According to PBEsol on HSE06 geometries, a Tc_{In} center in bixbyite In2O3 (Ia-3, No. 206) (defect charge +3, S = 1/2, In position (6 × O, d_avg = 2.19 Å), ~C2 point symmetry) has a net spin magnetization summed over all In sites of 0.04 electrons, a net spin magnetization summed over all O sites of 0.28 electrons and a net spin magnetization summed over all Tc sites of 0.68 electrons.